| Formula | Symmetry | System | Functional | Strain energy [meV/atom] | Uniaxial stress (tension positive) [GPa] |
|---|---|---|---|---|---|
| HfNbCr2Mo4 | P4/mmm | +1% uniaxial strain along [001] | DFT (PBEsol) | 1.343 | 2.997 |